First-principles data

ordered Ga0.5Al0.5As0.125P0.125Sb0.75 [Cm, No. 8]
functional: DFT (r2SCAN)
V/N: 27.4 Å³ per atom

TlGeI3 [Pnma], Pb substituting for Tl, 1 in 8
functional: hybrid DFT (HSE06)
substitutional energy: 1.69 eV

Ti2AlN MAX phase, Sb at the Ti position, 1/16 substitution
functional: r²SCAN+D3(BJ)
density of electronic states g(E) within roughly 0.4 eV on either side of the Fermi level: 0.417 states/eV per atom

Sc8As3PSb4 [I4/mmm]
functional: r²SCAN+SOC
V/N: 22.8 Å³ per atom

MgLa2GeO6 [R-3], As substituting for O, 1 in 18
functional: DFT (r2SCAN)
substitutional energy: 8.01 eV

Sc2GeSb2Te7 [P-3m1, No. 164], Br at the Te position (next to 3 Sc), 1/21 substitution
functional: rVV10
remark: doubtful
M_tot per cell: 0.994 μB
maximum local spin moment: 0.203 μB

LuHCl [R-3m, No. 166], free-standing 2D crystal, 1 ML
functional: HSE06+D3(BJ)
theoretical energy gap: 0.00 eV

V5Cu [C2/m, No. 12], Ag at the Cu position, 1/4 substitution
functional: hybrid DFT (HSE06)
density of electronic states g(E) within roughly 0.4 eV on either side of the Fermi level: 0.685 states/eV per atom

NdH2O2Cl [P21/m], neutral O vacancy (site 1 of 2), 24-atom cell, from the pure elements
functional: DFT (PBEsol)
E_f: 4.21 eV

AgBi2S3F (010) surface [P21/m, No. 11], 5.9 Å slab
functional: DFT (PBEsol)
surface energy: 0.43 J m-2

InAl2As3 [P1, No. 1], C at the As position (site 6 of 6), 1/12 substitution
functional: TPSS
theoretical width of the largest electronic gap close to EF: 0.966 eV
theoretical ε(lowest unoccupied) − ε(highest occupied): 0.000 eV

HfRhGe (10-10) surface [P-62m, No. 189], 5.7 Å slab
functional: DFT (PBEsol)
E_vac − EF: 4.08 eV